Computed values

We ran LAK on r2SCAN geometries on a Zn atom (bonded to 4 O; 3.44 Å from the defect) at interstitial H (charge -1; as H on metal; nearest metals Zn at 1.7 Å, Zn at 1.9 Å, Zn at 2.0 Å, Zn at 3.1 Å and Zn at 3.4 Å) in non-crystalline In–Ga–Zn oxide with [In]:[Ga]:[Zn] = 1:3:6 (remark: such values missed their lab check; a learned potential made the glass; usually not the lowest form at this charge; includes a lasting rearrangement of the glass; the sign means little, as η is near 1) and found that its nuclear quadrupole coupling constant C_Q of ⁶⁷Zn is -20.1 MHz.

When a Zn atom (bonded to 4 O; 3.86 Å from the defect) at an O vacancy (charge +2; the missing O was bonded to 2 Ga and 1 Zn; nearest metals Zn at 2.0 Å, Ga at 2.3 Å, Ga at 2.6 Å, In at 3.0 Å and Ga at 3.7 Å) in non-crystalline In–Ga–Zn oxide with [In]:[Ga]:[Zn] = 1:4:1 is calculated with DFT-r2SCAN (remark: such values missed their lab check; a learned potential made the glass; includes a lasting rearrangement of the glass), the nuclear quadrupole coupling constant C_Q of ⁶⁷Zn is -14.9 MHz and the electric field gradient asymmetry parameter is 0.80.

We ran DFT-r2SCAN on a Zn atom (bonded to 4 O; 2.94 Å from the defect) at an O vacancy with one H 3.9 Å away (charge -1; as H on metal; the missing O was bonded to 4 Zn; the metals nearest to the vacant site are Zn at 1.6 Å, Zn at 1.8 Å, Zn at 1.9 Å, Zn at 2.1 Å and Zn at 2.9 Å) in amorphous Ga-Zn-O with Ga:Zn = 1:2 (remark: such values missed their lab check; a learned potential made the glass; it may ionize in a larger cell; metals trap two of the electrons, and in HSE06 such forms are almost never as stable as charge +1) and found that its nuclear quadrupole coupling constant C_Q of ⁶⁷Zn is 18.8 MHz and its electric field gradient asymmetry parameter is 0.64.

When a Zn atom (bonded to 3 O; to 4 O without the defect; 1.49 Å from the defect) at an O vacancy (charge 0; the missing O was bonded to 1 Ga and 2 Zn; nearest metals Ga at 1.5 Å, Zn at 1.5 Å, Zn at 1.8 Å, Ga at 3.1 Å and Zn at 3.2 Å) in amorphous Ga-Zn oxide (Ga:Zn = 1:5) is calculated with DFT-r2SCAN (remark: such values missed their lab check; a learned potential made the glass), the nuclear quadrupole coupling constant C_Q of ⁶⁷Zn is 6.9 MHz and the electric field gradient asymmetry parameter is 0.25.

When a Zn atom (bonded to 4 O; 3.81 Å from the defect) at an O vacancy (charge +2; the missing O was bonded to 3 In; nearest metals In at 2.3 Å, In at 2.5 Å, In at 3.0 Å, In at 3.6 Å and In at 3.7 Å) in amorphous In-Zn-O with In:Zn = 5:1 is calculated with DFT-r2SCAN (remark: such values missed their lab check; a learned potential made the glass; includes a lasting rearrangement of the glass), the nuclear quadrupole coupling constant C_Q of ⁶⁷Zn is -26.0 MHz and the electric field gradient asymmetry parameter is 0.82.

We ran DFT-r2SCAN on a Zn atom (bonded to 4 O; 2.40 Å from the defect) at interstitial H (charge +1; as a hydroxyl; nearest metals In at 2.4 Å, Zn at 2.4 Å, In at 2.7 Å, Zn at 2.7 Å and In at 2.7 Å) in amorphous In-Zn-O with In:Zn = 1:1 (remark: such values missed their lab check; a learned potential made the glass) and found that its nuclear quadrupole coupling constant C_Q of ⁶⁷Zn is 18.1 MHz and its electric field gradient asymmetry parameter is 0.83.

When a Zn atom (bonded to 3 O and 1 H; to 4 O without the defect; 1.77 Å from the defect) at an O vacancy holding one H (charge +1; as H on metal; the missing O was bonded to 1 In, 1 Ga and 1 Zn; nearest metals Ga at 1.9 Å, Zn at 2.2 Å, Zn at 2.7 Å, In at 3.0 Å and Ga at 3.7 Å) in non-crystalline In–Ga–Zn oxide with [In]:[Ga]:[Zn] = 2:1:2 is calculated with HSE06 on r2SCAN geometries (remark: such values missed their lab check; a learned potential made the glass; the sign means little, as η is near 1), the nuclear quadrupole coupling constant C_Q of ⁶⁷Zn is 21.9 MHz.

When a Zn atom (bonded to 4 O at 1.94 to 2.02 Å) in non-crystalline In–Ga–Zn oxide with [In]:[Ga]:[Zn] = 2:1:3 (defect-free, quenched sample 5) is calculated with DFT-r2SCAN (remark: such values missed their lab check; a learned potential made the glass), the nuclear quadrupole coupling constant C_Q of ⁶⁷Zn is -19.0 MHz and the electric field gradient asymmetry parameter is 0.54.

We ran LAK on r2SCAN geometries on a Zn atom (bonded to 5 O; 2.90 Å from the defect) at an O vacancy (charge +2; the missing O was bonded to 4 Zn; nearest metals Zn at 1.9 Å, Zn at 2.1 Å, Zn at 2.4 Å, Zn at 2.9 Å and Zn at 2.9 Å) in amorphous In-Zn-O with In:Zn = 1:3 (remark: such values missed their lab check; a learned potential made the glass) and found that its nuclear quadrupole coupling constant C_Q of ⁶⁷Zn is 12.8 MHz.

When a Zn atom (bonded to 4 O at 1.91 to 2.05 Å) in amorphous In-Zn-O with In:Zn = 2:1 (defect-free, quenched sample 7) is calculated with DFT-r2SCAN (remark: such values missed their lab check; a learned potential made the glass), the nuclear quadrupole coupling constant C_Q of ⁶⁷Zn is -13.5 MHz and the electric field gradient asymmetry parameter is 0.66.

When a Zn atom (bonded to 4 O; 3.33 Å from the defect) at an O vacancy (charge 0; the missing O was bonded to 1 Ga and 2 Zn; nearest metals Ga at 1.5 Å, Zn at 1.8 Å, Zn at 2.1 Å, Ga at 2.8 Å and Ga at 3.3 Å) in amorphous Ga-Zn-O with Ga:Zn = 1:1 is calculated with HSE06 on r2SCAN geometries (remark: such values missed their lab check; a learned potential made the glass), the nuclear quadrupole coupling constant C_Q of ⁶⁷Zn is 21.7 MHz.

We ran HSE06 on r2SCAN geometries on a Zn atom (bonded to 4 O; 2.38 Å from the defect) at interstitial H (charge -1; as a hydroxyl; nearest metals Zn at 2.4 Å, Zn at 2.5 Å, In at 2.9 Å, Zn at 3.0 Å and In at 3.1 Å) in amorphous In-Zn oxide (In:Zn = 1:2) (remark: such values missed their lab check; a learned potential made the glass; it may ionize in a larger cell; metals trap two of the electrons, and in HSE06 such forms are almost never as stable as charge +1; includes a lasting rearrangement of the glass; the sign means little, as η is near 1) and found that its nuclear quadrupole coupling constant C_Q of ⁶⁷Zn is 19.4 MHz.

When a Zn atom (bonded to 4 O; 3.13 Å from the defect) at interstitial H (charge -1; as H on metal; nearest metals Zn at 1.6 Å, Zn at 1.7 Å, Zn at 2.8 Å, Ga at 3.0 Å and Zn at 3.1 Å) in amorphous Ga-Zn-O with Ga:Zn = 2:1 is calculated with DFT-r2SCAN (remark: such values missed their lab check; a learned potential made the glass; usually not the lowest form at this charge), the nuclear quadrupole coupling constant C_Q of ⁶⁷Zn is 22.5 MHz and the electric field gradient asymmetry parameter is 0.20.

We ran LAK on r2SCAN geometries on a Zn atom (bonded to 4 O; 3.68 Å from the defect) at an O vacancy holding one H (charge -1; as H on metal; the missing O was bonded to 1 In and 3 Zn; nearest metals Zn at 1.9 Å, Zn at 2.0 Å, Zn at 2.1 Å, In at 2.6 Å and Zn at 3.1 Å) in amorphous In-Zn-O with In:Zn = 1:5 (remark: such values missed their lab check; a learned potential made the glass; metals trap two of the electrons, and in HSE06 such forms are almost never as stable as charge +1) and found that its nuclear quadrupole coupling constant C_Q of ⁶⁷Zn is -10.5 MHz.

We ran HSE06 on r2SCAN geometries on a Zn atom (bonded to 4 O at 1.88 to 2.09 Å) in non-crystalline In–Ga–Zn oxide with [In]:[Ga]:[Zn] = 5:1:6 (defect-free, quenched sample 6) (remark: such values missed their lab check; a learned potential made the glass) and found that its nuclear quadrupole coupling constant C_Q of ⁶⁷Zn is -27.3 MHz.

When a Zn atom (bonded to 4 O; 3.90 Å from the defect) at an O vacancy holding one H (charge -1; as H on metal; the missing O was bonded to 1 In, 1 Ga and 1 Zn; nearest metals In at 1.8 Å, Zn at 2.1 Å, Ga at 2.3 Å, In at 3.2 Å and In at 3.3 Å) in non-crystalline In–Ga–Zn oxide with [In]:[Ga]:[Zn] = 2:3:1 is calculated with DFT-r2SCAN (remark: such values missed their lab check; a learned potential made the glass; it may ionize in a larger cell; metals trap two of the electrons, and in HSE06 such forms are almost never as stable as charge +1; includes a lasting rearrangement of the glass; the sign means little, as η is near 1), the nuclear quadrupole coupling constant C_Q of ⁶⁷Zn is -19.0 MHz and the electric field gradient asymmetry parameter is 0.90.

We ran DFT-r2SCAN on a Zn atom (bonded to 5 O at 1.97 to 2.27 Å) in amorphous In-Ga-Zn oxide (In:Ga:Zn = 1:3:2) (defect-free, quenched sample 6) (remark: such values missed their lab check; a learned potential made the glass) and found that its nuclear quadrupole coupling constant C_Q of ⁶⁷Zn is 22.6 MHz and its electric field gradient asymmetry parameter is 0.26.

We ran DFT-r2SCAN on a Zn atom (bonded to 4 O; 3.95 Å from the defect) at an O vacancy with one H 3.7 Å away (charge -1; as H on metal; the missing O was bonded to 1 In, 1 Ga and 1 Zn; the metals nearest to the vacant site are In at 2.2 Å, In at 2.6 Å, Ga at 3.3 Å, Zn at 3.6 Å and Ga at 3.8 Å) in non-crystalline In–Ga–Zn oxide with [In]:[Ga]:[Zn] = 2:1:1 (remark: such values missed their lab check; a learned potential made the glass; it may ionize in a larger cell; metals trap two of the electrons, and in HSE06 such forms are almost never as stable as charge +1; includes a lasting rearrangement of the glass) and found that its nuclear quadrupole coupling constant C_Q of ⁶⁷Zn is 28.5 MHz and its electric field gradient asymmetry parameter is 0.23.

We ran HSE06 on r2SCAN geometries on a Zn atom (bonded to 4 O at 1.94 to 2.06 Å) in amorphous Ga-Zn-O with Ga:Zn = 5:1 (defect-free, quenched sample 5) (remark: such values missed their lab check; a learned potential made the glass) and found that its nuclear quadrupole coupling constant C_Q of ⁶⁷Zn is -14.8 MHz.

We ran LAK on r2SCAN geometries on a Zn atom (bonded to 4 O and 1 H; to 4 O without the defect; 1.84 Å from the defect) at an O vacancy holding one H (charge -1; as H on metal; the missing O was bonded to 1 In and 2 Zn; nearest metals Zn at 1.8 Å, Zn at 2.0 Å, In at 2.1 Å, In at 3.3 Å and Ga at 3.4 Å) in non-crystalline In–Ga–Zn oxide with [In]:[Ga]:[Zn] = 3:1:2 (remark: such values missed their lab check; a learned potential made the glass; it may ionize in a larger cell; metals trap two of the electrons, and in HSE06 such forms are almost never as stable as charge +1) and found that its nuclear quadrupole coupling constant C_Q of ⁶⁷Zn is -17.6 MHz.

When a Zn atom (bonded to 4 O; 3.42 Å from the defect) at interstitial H (charge +1; as a hydroxyl; nearest metals Zn at 2.4 Å, Zn at 2.4 Å, Zn at 2.5 Å, In at 2.7 Å and Zn at 2.8 Å) in non-crystalline In–Ga–Zn oxide with [In]:[Ga]:[Zn] = 1:1:2 is calculated with DFT-r2SCAN (remark: such values missed their lab check; a learned potential made the glass; includes a lasting rearrangement of the glass), the nuclear quadrupole coupling constant C_Q of ⁶⁷Zn is -15.6 MHz and the electric field gradient asymmetry parameter is 0.45.

When a Zn atom (bonded to 4 O; 3.83 Å from the defect) at interstitial H (charge -1; as H on metal; nearest metals In at 1.9 Å, In at 2.0 Å, Zn at 2.5 Å, In at 3.0 Å and In at 3.6 Å) in non-crystalline In–Ga–Zn oxide with [In]:[Ga]:[Zn] = 10:1:1 is calculated with DFT-r2SCAN (remark: such values missed their lab check; a learned potential made the glass; usually not the lowest form at this charge), the nuclear quadrupole coupling constant C_Q of ⁶⁷Zn is 19.6 MHz and the electric field gradient asymmetry parameter is 0.68.

We ran DFT-r2SCAN on a Zn atom (bonded to 4 O; 3.15 Å from the defect) at an O vacancy holding one H (charge -1; as H on metal; the missing O was bonded to 1 In, 2 Ga and 1 Zn; nearest metals Ga at 1.8 Å, Ga at 2.2 Å, In at 2.5 Å, Ga at 3.0 Å and Zn at 3.2 Å) in non-crystalline In–Ga–Zn oxide with [In]:[Ga]:[Zn] = 3:2:1 (remark: such values missed their lab check; a learned potential made the glass; it may ionize in a larger cell; metals trap two of the electrons, and in HSE06 such forms are almost never as stable as charge +1; includes a lasting rearrangement of the glass) and found that its nuclear quadrupole coupling constant C_Q of ⁶⁷Zn is 35.6 MHz and its electric field gradient asymmetry parameter is 0.61.